Simulation summary

| compound | symmetry | method | electron work function [eV] |
|---|---|---|---|
| BiPtS(100) | P213, No. 198 | DFT (r2SCAN) | 4.60 |